First-principles data

Calculations on Zn2HfO4 (C2/m) (temperature: 300, mass of: Zn, mass: 112.4) with Boltzmann equation in r2SCAN, with Zn's mass set to 112.4 yield a κ$_{l}$,avg (300 K, BTE, r2SCAN, mass of one element modified) of 12.14 W m-1 K-1, a phonon thermal conductivity κ$_{ph}$ in the highest-κ direction at 300 K, from the Boltzmann equation with r2SCAN and a modified mass for one element of 14.66 W m-1 K-1, a lattice thermal conductivity along the least conductive direction at 300 K (BTE, r2SCAN, one element's atomic mass modified) of 8.73 W m-1 K-1, a lattice thermal conductivity anisotropy κ$_{max}$/κ$_{min}$ at 300 K with one element's mass changed (BTE, r2SCAN) of 1.68, a direction-averaged κ$_{L}$ at 300 K without isotope scattering (r2SCAN phonon BTE, modified atomic mass for one element) of 12.38 W m-1 K-1 and a mean phonon Γ/ω at 300 K (r2SCAN BTE, atomic mass of one species altered) of 2.07 %.
Calculations on monoclinic Zn$_{2}$Cd$_{2}$TeSe$_{3}$ (C2, #5) (temperature: 300, mass of: Cd, mass: 200.6) with Boltzmann equation in r2SCAN+rVV10, with Cd's mass set to 200.6 yield a κ$_{l}$,avg (300 K, BTE, r2SCAN, mass of one element modified) of 3.67 W m-1 K-1, a phonon thermal conductivity κ$_{ph}$ in the highest-κ direction at 300 K, from the Boltzmann equation with r2SCAN and a modified mass for one element of 3.81 W m-1 K-1, a lattice thermal conductivity along the least conductive direction at 300 K (BTE, r2SCAN, one element's atomic mass modified) of 3.57 W m-1 K-1, a lattice thermal conductivity anisotropy κ$_{max}$/κ$_{min}$ at 300 K with one element's mass changed (BTE, r2SCAN) of 1.07, a direction-averaged κ$_{L}$ at 300 K without isotope scattering (r2SCAN phonon BTE, modified atomic mass for one element) of 3.72 W m-1 K-1 and a mean phonon Γ/ω at 300 K (r2SCAN BTE, atomic mass of one species altered) of 1.92 %.
With Boltzmann equation in r2SCAN+rVV10, with Mg's mass set to 112.4, we obtain for Mg2CdSe3 (Cc) (temperature: 300, grain: 20, mass of: Mg, mass: 112.4) a κ$_{l}$,avg (300 K, BTE, r2SCAN, mass of one element modified) of 7.76 W m-1 K-1, a phonon thermal conductivity κ$_{ph}$ in the highest-κ direction at 300 K, from the Boltzmann equation with r2SCAN and a modified mass for one element of 8.24 W m-1 K-1, a lattice thermal conductivity along the least conductive direction at 300 K (BTE, r2SCAN, one element's atomic mass modified) of 7.35 W m-1 K-1, a lattice thermal conductivity anisotropy κ$_{max}$/κ$_{min}$ at 300 K with one element's mass changed (BTE, r2SCAN) of 1.12, a direction-averaged κ$_{L}$ at 300 K without isotope scattering (r2SCAN phonon BTE, modified atomic mass for one element) of 7.96 W m-1 K-1 and a mean phonon Γ/ω at 300 K (r2SCAN BTE, atomic mass of one species altered) of 1.87 %.
Calculations on perovskite KZnF3 (Pm-3m) (temperature: 300, mass of: K, mass: 85.5) with Boltzmann equation in r2SCAN, with K's mass set to 85.5 yield a κ$_{l}$,avg (300 K, BTE, r2SCAN, mass of one element modified) of 2.74 W m-1 K-1, a phonon thermal conductivity κ$_{ph}$ in the highest-κ direction at 300 K, from the Boltzmann equation with r2SCAN and a modified mass for one element of 2.74 W m-1 K-1, a lattice thermal conductivity along the least conductive direction at 300 K (BTE, r2SCAN, one element's atomic mass modified) of 2.74 W m-1 K-1, a lattice thermal conductivity anisotropy κ$_{max}$/κ$_{min}$ at 300 K with one element's mass changed (BTE, r2SCAN) of 1.00, a direction-averaged κ$_{L}$ at 300 K without isotope scattering (r2SCAN phonon BTE, modified atomic mass for one element) of 2.76 W m-1 K-1 and a mean phonon Γ/ω at 300 K (r2SCAN BTE, atomic mass of one species altered) of 6.99 %.
With Boltzmann equation in r2SCAN, with Sc's mass set to 69.7, we obtain for ScAl3N4 (Amm2) (temperature: 300, grain: 20, mass of: Sc, mass: 69.7) a κ$_{l}$,avg (300 K, BTE, r2SCAN, mass of one element modified) of 76.86 W m-1 K-1, a phonon thermal conductivity κ$_{ph}$ in the highest-κ direction at 300 K, from the Boltzmann equation with r2SCAN and a modified mass for one element of 106.39 W m-1 K-1, a lattice thermal conductivity along the least conductive direction at 300 K (BTE, r2SCAN, one element's atomic mass modified) of 61.66 W m-1 K-1, a lattice thermal conductivity anisotropy κ$_{max}$/κ$_{min}$ at 300 K with one element's mass changed (BTE, r2SCAN) of 1.73, a direction-averaged κ$_{L}$ at 300 K without isotope scattering (r2SCAN phonon BTE, modified atomic mass for one element) of 76.91 W m-1 K-1 and a mean phonon Γ/ω at 300 K (r2SCAN BTE, atomic mass of one species altered) of 0.30 %.
With Boltzmann equation in r2SCAN+rVV10, with S's mass set to 79, we obtain for ZnAl2Se2S2 (C2) (temperature: 300, mass of: S, mass: 79.0) a κ$_{l}$,avg (300 K, BTE, r2SCAN, mass of one element modified) of 10.43 W m-1 K-1, a phonon thermal conductivity κ$_{ph}$ in the highest-κ direction at 300 K, from the Boltzmann equation with r2SCAN and a modified mass for one element of 11.73 W m-1 K-1, a lattice thermal conductivity along the least conductive direction at 300 K (BTE, r2SCAN, one element's atomic mass modified) of 9.49 W m-1 K-1, a lattice thermal conductivity anisotropy κ$_{max}$/κ$_{min}$ at 300 K with one element's mass changed (BTE, r2SCAN) of 1.24, a direction-averaged κ$_{L}$ at 300 K without isotope scattering (r2SCAN phonon BTE, modified atomic mass for one element) of 10.73 W m-1 K-1 and a mean phonon Γ/ω at 300 K (r2SCAN BTE, atomic mass of one species altered) of 0.70 %.
Calculations on orthorhombic GaNd$_{3}$O$_{6}$ (Cmc2$_{1}$, #36) (temperature: 300, mass of: O, mass: 64.0) with Boltzmann equation in r2SCAN, with O's mass set to 64 yield a κ$_{l}$,avg (300 K, BTE, r2SCAN, mass of one element modified) of 2.98 W m-1 K-1, a phonon thermal conductivity κ$_{ph}$ in the highest-κ direction at 300 K, from the Boltzmann equation with r2SCAN and a modified mass for one element of 3.55 W m-1 K-1, a lattice thermal conductivity along the least conductive direction at 300 K (BTE, r2SCAN, one element's atomic mass modified) of 2.48 W m-1 K-1, a lattice thermal conductivity anisotropy κ$_{max}$/κ$_{min}$ at 300 K with one element's mass changed (BTE, r2SCAN) of 1.43, a direction-averaged κ$_{L}$ at 300 K without isotope scattering (r2SCAN phonon BTE, modified atomic mass for one element) of 3.00 W m-1 K-1 and a mean phonon Γ/ω at 300 K (r2SCAN BTE, atomic mass of one species altered) of 1.50 %.
With Boltzmann equation in r2SCAN+rVV10, with Zn's mass set to 24.3, we obtain for SrZn2P2 (P-3m1) (temperature: 300, mass of: Zn, mass: 24.3) a κ$_{l}$,avg (300 K, BTE, r2SCAN, mass of one element modified) of 8.58 W m-1 K-1, a phonon thermal conductivity κ$_{ph}$ in the highest-κ direction at 300 K, from the Boltzmann equation with r2SCAN and a modified mass for one element of 9.48 W m-1 K-1, a lattice thermal conductivity along the least conductive direction at 300 K (BTE, r2SCAN, one element's atomic mass modified) of 6.76 W m-1 K-1, a lattice thermal conductivity anisotropy κ$_{max}$/κ$_{min}$ at 300 K with one element's mass changed (BTE, r2SCAN) of 1.40, a direction-averaged κ$_{L}$ at 300 K without isotope scattering (r2SCAN phonon BTE, modified atomic mass for one element) of 8.67 W m-1 K-1 and a mean phonon Γ/ω at 300 K (r2SCAN BTE, atomic mass of one species altered) of 1.47 %.
Calculations on monoclinic Zn$_{3}$SeS$_{2}$ (Cc, #9) (temperature: 300, grain: 20, mass of: Se, mass: 32.1) with Boltzmann equation in r2SCAN, with Se's mass set to 32.1 yield a κ$_{l}$,avg (300 K, BTE, r2SCAN, mass of one element modified) of 28.67 W m-1 K-1, a phonon thermal conductivity κ$_{ph}$ in the highest-κ direction at 300 K, from the Boltzmann equation with r2SCAN and a modified mass for one element of 30.36 W m-1 K-1, a lattice thermal conductivity along the least conductive direction at 300 K (BTE, r2SCAN, one element's atomic mass modified) of 27.29 W m-1 K-1, a lattice thermal conductivity anisotropy κ$_{max}$/κ$_{min}$ at 300 K with one element's mass changed (BTE, r2SCAN) of 1.11, a direction-averaged κ$_{L}$ at 300 K without isotope scattering (r2SCAN phonon BTE, modified atomic mass for one element) of 31.16 W m-1 K-1 and a mean phonon Γ/ω at 300 K (r2SCAN BTE, atomic mass of one species altered) of 1.76 %.
Calculations on trigonal BaSb$_{2}$O$_{6}$ (P-31m, #162) (temperature: 300, mass of: Ba, mass: 40.1) with Boltzmann equation in r2SCAN, with Ba's mass set to 40.1 yield a κ$_{l}$,avg (300 K, BTE, r2SCAN, mass of one element modified) of 10.09 W m-1 K-1, a phonon thermal conductivity κ$_{ph}$ in the highest-κ direction at 300 K, from the Boltzmann equation with r2SCAN and a modified mass for one element of 12.90 W m-1 K-1, a lattice thermal conductivity along the least conductive direction at 300 K (BTE, r2SCAN, one element's atomic mass modified) of 4.47 W m-1 K-1, a lattice thermal conductivity anisotropy κ$_{max}$/κ$_{min}$ at 300 K with one element's mass changed (BTE, r2SCAN) of 2.89, a direction-averaged κ$_{L}$ at 300 K without isotope scattering (r2SCAN phonon BTE, modified atomic mass for one element) of 10.13 W m-1 K-1 and a mean phonon Γ/ω at 300 K (r2SCAN BTE, atomic mass of one species altered) of 1.06 %.
With Boltzmann equation in r2SCAN, with Si's mass set to 72.6, we obtain for Mg2Si2Sb3P (C2) (temperature: 300, mass of: Si, mass: 72.6) a κ$_{l}$,avg (300 K, BTE, r2SCAN, mass of one element modified) of 10.12 W m-1 K-1, a phonon thermal conductivity κ$_{ph}$ in the highest-κ direction at 300 K, from the Boltzmann equation with r2SCAN and a modified mass for one element of 10.76 W m-1 K-1, a lattice thermal conductivity along the least conductive direction at 300 K (BTE, r2SCAN, one element's atomic mass modified) of 9.47 W m-1 K-1, a lattice thermal conductivity anisotropy κ$_{max}$/κ$_{min}$ at 300 K with one element's mass changed (BTE, r2SCAN) of 1.14, a direction-averaged κ$_{L}$ at 300 K without isotope scattering (r2SCAN phonon BTE, modified atomic mass for one element) of 10.23 W m-1 K-1 and a mean phonon Γ/ω at 300 K (r2SCAN BTE, atomic mass of one species altered) of 0.93 %.
With Boltzmann equation in r2SCAN+rVV10, with Te's mass set to 32, we obtain for Cu2InGaTe4 (I-4) (temperature: 300, mass of: Te, mass: 32.0) a κ$_{l}$,avg (300 K, BTE, r2SCAN, mass of one element modified) of 11.47 W m-1 K-1, a phonon thermal conductivity κ$_{ph}$ in the highest-κ direction at 300 K, from the Boltzmann equation with r2SCAN and a modified mass for one element of 11.71 W m-1 K-1, a lattice thermal conductivity along the least conductive direction at 300 K (BTE, r2SCAN, one element's atomic mass modified) of 10.99 W m-1 K-1, a lattice thermal conductivity anisotropy κ$_{max}$/κ$_{min}$ at 300 K with one element's mass changed (BTE, r2SCAN) of 1.06, a direction-averaged κ$_{L}$ at 300 K without isotope scattering (r2SCAN phonon BTE, modified atomic mass for one element) of 11.62 W m-1 K-1 and a mean phonon Γ/ω at 300 K (r2SCAN BTE, atomic mass of one species altered) of 0.87 %.
Calculations on tetragonal Ga$_{2}$CuAsTe$_{2}$ (I-4m2, #119) (temperature: 300, mass of: Te, mass: 79.0) with Boltzmann equation in r2SCAN, with Te's mass set to 79 yield a κ$_{l}$,avg (300 K, BTE, r2SCAN, mass of one element modified) of 13.22 W m-1 K-1, a phonon thermal conductivity κ$_{ph}$ in the highest-κ direction at 300 K, from the Boltzmann equation with r2SCAN and a modified mass for one element of 14.81 W m-1 K-1, a lattice thermal conductivity along the least conductive direction at 300 K (BTE, r2SCAN, one element's atomic mass modified) of 10.03 W m-1 K-1, a lattice thermal conductivity anisotropy κ$_{max}$/κ$_{min}$ at 300 K with one element's mass changed (BTE, r2SCAN) of 1.48, a direction-averaged κ$_{L}$ at 300 K without isotope scattering (r2SCAN phonon BTE, modified atomic mass for one element) of 13.41 W m-1 K-1 and a mean phonon Γ/ω at 300 K (r2SCAN BTE, atomic mass of one species altered) of 1.10 %.
With Boltzmann equation in r2SCAN, with Mg's mass set to 88.9, we obtain for orthorhombic ZnCdMg$_{2}$S$_{4}$ (Pmn2$_{1}$, #31) (temperature: 300, mass of: Mg, mass: 88.9) a κ$_{l}$,avg (300 K, BTE, r2SCAN, mass of one element modified) of 12.13 W m-1 K-1, a phonon thermal conductivity κ$_{ph}$ in the highest-κ direction at 300 K, from the Boltzmann equation with r2SCAN and a modified mass for one element of 12.93 W m-1 K-1, a lattice thermal conductivity along the least conductive direction at 300 K (BTE, r2SCAN, one element's atomic mass modified) of 11.35 W m-1 K-1, a lattice thermal conductivity anisotropy κ$_{max}$/κ$_{min}$ at 300 K with one element's mass changed (BTE, r2SCAN) of 1.14, a direction-averaged κ$_{L}$ at 300 K without isotope scattering (r2SCAN phonon BTE, modified atomic mass for one element) of 12.92 W m-1 K-1 and a mean phonon Γ/ω at 300 K (r2SCAN BTE, atomic mass of one species altered) of 1.00 %.
With Boltzmann equation in r2SCAN, with Hf's mass set to 91.2, we obtain for hafnon (HfSiO$_{4}$) (temperature: 300, grain: 20, mass of: Hf, mass: 91.2) a κ$_{l}$,avg (300 K, BTE, r2SCAN, mass of one element modified) of 22.97 W m-1 K-1, a phonon thermal conductivity κ$_{ph}$ in the highest-κ direction at 300 K, from the Boltzmann equation with r2SCAN and a modified mass for one element of 25.28 W m-1 K-1, a lattice thermal conductivity along the least conductive direction at 300 K (BTE, r2SCAN, one element's atomic mass modified) of 21.82 W m-1 K-1, a lattice thermal conductivity anisotropy κ$_{max}$/κ$_{min}$ at 300 K with one element's mass changed (BTE, r2SCAN) of 1.16, a direction-averaged κ$_{L}$ at 300 K without isotope scattering (r2SCAN phonon BTE, modified atomic mass for one element) of 23.11 W m-1 K-1 and a mean phonon Γ/ω at 300 K (r2SCAN BTE, atomic mass of one species altered) of 0.87 %.
Calculations on tetragonal Hg$_{2}$SiSe$_{4}$ (I-42m, #121) (temperature: 300, mass of: Hg, mass: 65.4) with Boltzmann equation in r2SCAN, with Hg's mass set to 65.4 yield a κ$_{l}$,avg (300 K, BTE, r2SCAN, mass of one element modified) of 1.06 W m-1 K-1, a phonon thermal conductivity κ$_{ph}$ in the highest-κ direction at 300 K, from the Boltzmann equation with r2SCAN and a modified mass for one element of 1.24 W m-1 K-1, a lattice thermal conductivity along the least conductive direction at 300 K (BTE, r2SCAN, one element's atomic mass modified) of 0.97 W m-1 K-1, a lattice thermal conductivity anisotropy κ$_{max}$/κ$_{min}$ at 300 K with one element's mass changed (BTE, r2SCAN) of 1.28, a direction-averaged κ$_{L}$ at 300 K without isotope scattering (r2SCAN phonon BTE, modified atomic mass for one element) of 1.07 W m-1 K-1 and a mean phonon Γ/ω at 300 K (r2SCAN BTE, atomic mass of one species altered) of 5.70 %.
With Boltzmann equation in r2SCAN, with Al's mass set to 65.4, we obtain for tetragonal AlCuGeS$_{4}$ (I-4, #82) (temperature: 300, mass of: Al, mass: 65.4) a κ$_{l}$,avg (300 K, BTE, r2SCAN, mass of one element modified) of 11.46 W m-1 K-1, a phonon thermal conductivity κ$_{ph}$ in the highest-κ direction at 300 K, from the Boltzmann equation with r2SCAN and a modified mass for one element of 14.37 W m-1 K-1, a lattice thermal conductivity along the least conductive direction at 300 K (BTE, r2SCAN, one element's atomic mass modified) of 10.01 W m-1 K-1, a lattice thermal conductivity anisotropy κ$_{max}$/κ$_{min}$ at 300 K with one element's mass changed (BTE, r2SCAN) of 1.44, a direction-averaged κ$_{L}$ at 300 K without isotope scattering (r2SCAN phonon BTE, modified atomic mass for one element) of 11.68 W m-1 K-1 and a mean phonon Γ/ω at 300 K (r2SCAN BTE, atomic mass of one species altered) of 1.50 %.
With Boltzmann equation in r2SCAN+rVV10, with Hf's mass set to 232, we obtain for cubic SnPtHf (F-43m, #216) (temperature: 300, grain: 20, mass of: Hf, mass: 232.0) a κ$_{l}$,avg (300 K, BTE, r2SCAN, mass of one element modified) of 17.93 W m-1 K-1, a phonon thermal conductivity κ$_{ph}$ in the highest-κ direction at 300 K, from the Boltzmann equation with r2SCAN and a modified mass for one element of 17.93 W m-1 K-1, a lattice thermal conductivity along the least conductive direction at 300 K (BTE, r2SCAN, one element's atomic mass modified) of 17.93 W m-1 K-1, a lattice thermal conductivity anisotropy κ$_{max}$/κ$_{min}$ at 300 K with one element's mass changed (BTE, r2SCAN) of 1.00, a direction-averaged κ$_{L}$ at 300 K without isotope scattering (r2SCAN phonon BTE, modified atomic mass for one element) of 18.29 W m-1 K-1 and a mean phonon Γ/ω at 300 K (r2SCAN BTE, atomic mass of one species altered) of 0.40 %.
Calculations on tetragonal PbCaTe$_{2}$ (P4/mmm, #123) (temperature: 300, mass of: Ca, mass: 207.2) with Boltzmann equation in r2SCAN, with Ca's mass set to 207.2 yield a κ$_{l}$,avg (300 K, BTE, r2SCAN, mass of one element modified) of 2.08 W m-1 K-1, a phonon thermal conductivity κ$_{ph}$ in the highest-κ direction at 300 K, from the Boltzmann equation with r2SCAN and a modified mass for one element of 2.23 W m-1 K-1, a lattice thermal conductivity along the least conductive direction at 300 K (BTE, r2SCAN, one element's atomic mass modified) of 2.01 W m-1 K-1, a lattice thermal conductivity anisotropy κ$_{max}$/κ$_{min}$ at 300 K with one element's mass changed (BTE, r2SCAN) of 1.11, a direction-averaged κ$_{L}$ at 300 K without isotope scattering (r2SCAN phonon BTE, modified atomic mass for one element) of 2.09 W m-1 K-1 and a mean phonon Γ/ω at 300 K (r2SCAN BTE, atomic mass of one species altered) of 3.33 %.
With Boltzmann equation in r2SCAN, with Nb's mass set to 180.9, we obtain for double perovskite NbErSr$_{2}$O$_{6}$ (temperature: 300, mass of: Nb, mass: 180.9) a κ$_{l}$,avg (300 K, BTE, r2SCAN, mass of one element modified) of 3.16 W m-1 K-1, a phonon thermal conductivity κ$_{ph}$ in the highest-κ direction at 300 K, from the Boltzmann equation with r2SCAN and a modified mass for one element of 3.31 W m-1 K-1, a lattice thermal conductivity along the least conductive direction at 300 K (BTE, r2SCAN, one element's atomic mass modified) of 3.09 W m-1 K-1, a lattice thermal conductivity anisotropy κ$_{max}$/κ$_{min}$ at 300 K with one element's mass changed (BTE, r2SCAN) of 1.07, a direction-averaged κ$_{L}$ at 300 K without isotope scattering (r2SCAN phonon BTE, modified atomic mass for one element) of 3.16 W m-1 K-1 and a mean phonon Γ/ω at 300 K (r2SCAN BTE, atomic mass of one species altered) of 3.30 %.
With Boltzmann equation in r2SCAN+rVV10, with Cd's mass set to 24.3, we obtain for tetragonal CdMgTe$_{2}$ (P-4m2, #115) (temperature: 300, mass of: Cd, mass: 24.3) a κ$_{l}$,avg (300 K, BTE, r2SCAN, mass of one element modified) of 9.29 W m-1 K-1, a phonon thermal conductivity κ$_{ph}$ in the highest-κ direction at 300 K, from the Boltzmann equation with r2SCAN and a modified mass for one element of 9.30 W m-1 K-1, a lattice thermal conductivity along the least conductive direction at 300 K (BTE, r2SCAN, one element's atomic mass modified) of 9.29 W m-1 K-1, a lattice thermal conductivity anisotropy κ$_{max}$/κ$_{min}$ at 300 K with one element's mass changed (BTE, r2SCAN) of 1.00, a direction-averaged κ$_{L}$ at 300 K without isotope scattering (r2SCAN phonon BTE, modified atomic mass for one element) of 9.52 W m-1 K-1 and a mean phonon Γ/ω at 300 K (r2SCAN BTE, atomic mass of one species altered) of 1.53 %.
With Boltzmann equation in r2SCAN+rVV10, with Hg's mass set to 112.4, we obtain for tetragonal Hg$_{2}$GeSe$_{4}$ (I-4, #82) (temperature: 300, mass of: Hg, mass: 112.4) a κ$_{l}$,avg (300 K, BTE, r2SCAN, mass of one element modified) of 1.44 W m-1 K-1, a phonon thermal conductivity κ$_{ph}$ in the highest-κ direction at 300 K, from the Boltzmann equation with r2SCAN and a modified mass for one element of 1.62 W m-1 K-1, a lattice thermal conductivity along the least conductive direction at 300 K (BTE, r2SCAN, one element's atomic mass modified) of 1.09 W m-1 K-1, a lattice thermal conductivity anisotropy κ$_{max}$/κ$_{min}$ at 300 K with one element's mass changed (BTE, r2SCAN) of 1.49, a direction-averaged κ$_{L}$ at 300 K without isotope scattering (r2SCAN phonon BTE, modified atomic mass for one element) of 1.46 W m-1 K-1 and a mean phonon Γ/ω at 300 K (r2SCAN BTE, atomic mass of one species altered) of 3.22 %.
With Boltzmann equation in r2SCAN, with Si's mass set to 69.7, we obtain for Y2SiTe (R-3m) (temperature: 300, mass of: Si, mass: 69.7) (remark: without scattering by electrons; metallic, and in good metals electrons carry most of the heat; the lattice part leaves out scattering by electrons, so may be too high) a κ$_{l}$,avg (300 K, BTE, r2SCAN, mass of one element modified) of 12.98 W m-1 K-1, a phonon thermal conductivity κ$_{ph}$ in the highest-κ direction at 300 K, from the Boltzmann equation with r2SCAN and a modified mass for one element of 13.19 W m-1 K-1, a lattice thermal conductivity along the least conductive direction at 300 K (BTE, r2SCAN, one element's atomic mass modified) of 12.87 W m-1 K-1, a lattice thermal conductivity anisotropy κ$_{max}$/κ$_{min}$ at 300 K with one element's mass changed (BTE, r2SCAN) of 1.02, a direction-averaged κ$_{L}$ at 300 K without isotope scattering (r2SCAN phonon BTE, modified atomic mass for one element) of 13.60 W m-1 K-1 and an a-axis lattice thermal conductivity κ$_{lat}$ at 300 K with mass substitution on one element (r2SCAN, phonon BTE) of 12.87 W m-1 K-1.
With Boltzmann equation in r2SCAN, with Se's mass set to 127.6, we obtain for monoclinic Sc$_{4}$SeS$_{5}$ (C2/m, #12) (temperature: 300, mass of: Se, mass: 127.6) a κ$_{l}$,avg (300 K, BTE, r2SCAN, mass of one element modified) of 4.79 W m-1 K-1, a phonon thermal conductivity κ$_{ph}$ in the highest-κ direction at 300 K, from the Boltzmann equation with r2SCAN and a modified mass for one element of 7.63 W m-1 K-1, a lattice thermal conductivity along the least conductive direction at 300 K (BTE, r2SCAN, one element's atomic mass modified) of 2.60 W m-1 K-1, a lattice thermal conductivity anisotropy κ$_{max}$/κ$_{min}$ at 300 K with one element's mass changed (BTE, r2SCAN) of 2.93, a direction-averaged κ$_{L}$ at 300 K without isotope scattering (r2SCAN phonon BTE, modified atomic mass for one element) of 4.84 W m-1 K-1 and a mean phonon Γ/ω at 300 K (r2SCAN BTE, atomic mass of one species altered) of 1.50 %.
Calculations on tetragonal TiGeO$_{4}$ (I4$_{1}$md, #109) (temperature: 300, grain: 20, mass of: Ge, mass: 47.9) with Boltzmann equation in r2SCAN, with Ge's mass set to 47.9 yield a κ$_{l}$,avg (300 K, BTE, r2SCAN, mass of one element modified) of 8.02 W m-1 K-1, a phonon thermal conductivity κ$_{ph}$ in the highest-κ direction at 300 K, from the Boltzmann equation with r2SCAN and a modified mass for one element of 8.19 W m-1 K-1, a lattice thermal conductivity along the least conductive direction at 300 K (BTE, r2SCAN, one element's atomic mass modified) of 7.67 W m-1 K-1, a lattice thermal conductivity anisotropy κ$_{max}$/κ$_{min}$ at 300 K with one element's mass changed (BTE, r2SCAN) of 1.07, a direction-averaged κ$_{L}$ at 300 K without isotope scattering (r2SCAN phonon BTE, modified atomic mass for one element) of 8.06 W m-1 K-1 and a mean phonon Γ/ω at 300 K (r2SCAN BTE, atomic mass of one species altered) of 3.88 %.
Calculations on orthorhombic Zn$_{2}$CdMg$_{2}$Se$_{5}$ (Imm2, #44) (temperature: 300, mass of: Cd, mass: 65.4) with Boltzmann equation in r2SCAN+rVV10, with Cd's mass set to 65.4 yield a κ$_{l}$,avg (300 K, BTE, r2SCAN, mass of one element modified) of 8.27 W m-1 K-1, a phonon thermal conductivity κ$_{ph}$ in the highest-κ direction at 300 K, from the Boltzmann equation with r2SCAN and a modified mass for one element of 9.83 W m-1 K-1, a lattice thermal conductivity along the least conductive direction at 300 K (BTE, r2SCAN, one element's atomic mass modified) of 6.66 W m-1 K-1, a lattice thermal conductivity anisotropy κ$_{max}$/κ$_{min}$ at 300 K with one element's mass changed (BTE, r2SCAN) of 1.48, a direction-averaged κ$_{L}$ at 300 K without isotope scattering (r2SCAN phonon BTE, modified atomic mass for one element) of 8.54 W m-1 K-1 and a mean phonon Γ/ω at 300 K (r2SCAN BTE, atomic mass of one species altered) of 1.08 %.
With Boltzmann equation in r2SCAN, with W's mass set to 32.1, we obtain for scheelite WCaO$_{4}$ (temperature: 300, mass of: W, mass: 32.1) a κ$_{l}$,avg (300 K, BTE, r2SCAN, mass of one element modified) of 3.95 W m-1 K-1, a phonon thermal conductivity κ$_{ph}$ in the highest-κ direction at 300 K, from the Boltzmann equation with r2SCAN and a modified mass for one element of 4.07 W m-1 K-1, a lattice thermal conductivity along the least conductive direction at 300 K (BTE, r2SCAN, one element's atomic mass modified) of 3.71 W m-1 K-1, a lattice thermal conductivity anisotropy κ$_{max}$/κ$_{min}$ at 300 K with one element's mass changed (BTE, r2SCAN) of 1.09, a direction-averaged κ$_{L}$ at 300 K without isotope scattering (r2SCAN phonon BTE, modified atomic mass for one element) of 3.97 W m-1 K-1 and a mean phonon Γ/ω at 300 K (r2SCAN BTE, atomic mass of one species altered) of 2.55 %.
With Boltzmann equation in r2SCAN, with Rh's mass set to 69.7, we obtain for delafossite CuRhO2 (R-3m) (temperature: 300, mass of: Rh, mass: 69.7) a κ$_{l}$,avg (300 K, BTE, r2SCAN, mass of one element modified) of 83.71 W m-1 K-1, a phonon thermal conductivity κ$_{ph}$ in the highest-κ direction at 300 K, from the Boltzmann equation with r2SCAN and a modified mass for one element of 84.39 W m-1 K-1, a lattice thermal conductivity along the least conductive direction at 300 K (BTE, r2SCAN, one element's atomic mass modified) of 82.37 W m-1 K-1, a lattice thermal conductivity anisotropy κ$_{max}$/κ$_{min}$ at 300 K with one element's mass changed (BTE, r2SCAN) of 1.02, a direction-averaged κ$_{L}$ at 300 K without isotope scattering (r2SCAN phonon BTE, modified atomic mass for one element) of 87.03 W m-1 K-1 and a mean phonon Γ/ω at 300 K (r2SCAN BTE, atomic mass of one species altered) of 0.51 %.
With Boltzmann equation in r2SCAN+rVV10, with Hg's mass set to 112.4, we obtain for monoclinic ZnCd$_{2}$Hg$_{2}$Te$_{5}$ (C2, #5) (temperature: 300, mass of: Hg, mass: 112.4) a κ$_{l}$,avg (300 K, BTE, r2SCAN, mass of one element modified) of 1.23 W m-1 K-1, a phonon thermal conductivity κ$_{ph}$ in the highest-κ direction at 300 K, from the Boltzmann equation with r2SCAN and a modified mass for one element of 1.27 W m-1 K-1, a lattice thermal conductivity along the least conductive direction at 300 K (BTE, r2SCAN, one element's atomic mass modified) of 1.19 W m-1 K-1, a lattice thermal conductivity anisotropy κ$_{max}$/κ$_{min}$ at 300 K with one element's mass changed (BTE, r2SCAN) of 1.07, a direction-averaged κ$_{L}$ at 300 K without isotope scattering (r2SCAN phonon BTE, modified atomic mass for one element) of 1.23 W m-1 K-1 and a mean phonon Γ/ω at 300 K (r2SCAN BTE, atomic mass of one species altered) of 4.61 %.
Calculations on monoclinic MgAg$_{2}$SiTeSe$_{3}$ (Cm, #8) (temperature: 300, mass of: Ag, mass: 63.5) with Boltzmann equation in r2SCAN, with Ag's mass set to 63.5 yield a κ$_{l}$,avg (300 K, BTE, r2SCAN, mass of one element modified) of 0.90 W m-1 K-1, a phonon thermal conductivity κ$_{ph}$ in the highest-κ direction at 300 K, from the Boltzmann equation with r2SCAN and a modified mass for one element of 1.03 W m-1 K-1, a lattice thermal conductivity along the least conductive direction at 300 K (BTE, r2SCAN, one element's atomic mass modified) of 0.74 W m-1 K-1, a lattice thermal conductivity anisotropy κ$_{max}$/κ$_{min}$ at 300 K with one element's mass changed (BTE, r2SCAN) of 1.40, a direction-averaged κ$_{L}$ at 300 K without isotope scattering (r2SCAN phonon BTE, modified atomic mass for one element) of 0.92 W m-1 K-1 and a mean phonon Γ/ω at 300 K (r2SCAN BTE, atomic mass of one species altered) of 5.81 %.
Calculations on HfZrO4 (P21/c) (temperature: 300, mass of: Hf, mass: 91.2) with Boltzmann equation in r2SCAN, with Hf's mass set to 91.2 yield a κ$_{l}$,avg (300 K, BTE, r2SCAN, mass of one element modified) of 17.34 W m-1 K-1, a phonon thermal conductivity κ$_{ph}$ in the highest-κ direction at 300 K, from the Boltzmann equation with r2SCAN and a modified mass for one element of 21.26 W m-1 K-1, a lattice thermal conductivity along the least conductive direction at 300 K (BTE, r2SCAN, one element's atomic mass modified) of 15.17 W m-1 K-1, a lattice thermal conductivity anisotropy κ$_{max}$/κ$_{min}$ at 300 K with one element's mass changed (BTE, r2SCAN) of 1.40, a direction-averaged κ$_{L}$ at 300 K without isotope scattering (r2SCAN phonon BTE, modified atomic mass for one element) of 17.50 W m-1 K-1 and a mean phonon Γ/ω at 300 K (r2SCAN BTE, atomic mass of one species altered) of 1.95 %.
Calculations on monoclinic Sn$_{2}$Mg$_{2}$As$_{3}$P (C2, #5) (temperature: 300, mass of: P, mass: 74.9) with Boltzmann equation in r2SCAN, with P's mass set to 74.9 yield a κ$_{l}$,avg (300 K, BTE, r2SCAN, mass of one element modified) of 13.61 W m-1 K-1, a phonon thermal conductivity κ$_{ph}$ in the highest-κ direction at 300 K, from the Boltzmann equation with r2SCAN and a modified mass for one element of 14.95 W m-1 K-1, a lattice thermal conductivity along the least conductive direction at 300 K (BTE, r2SCAN, one element's atomic mass modified) of 12.62 W m-1 K-1, a lattice thermal conductivity anisotropy κ$_{max}$/κ$_{min}$ at 300 K with one element's mass changed (BTE, r2SCAN) of 1.18, a direction-averaged κ$_{L}$ at 300 K without isotope scattering (r2SCAN phonon BTE, modified atomic mass for one element) of 13.88 W m-1 K-1 and a mean phonon Γ/ω at 300 K (r2SCAN BTE, atomic mass of one species altered) of 0.67 %.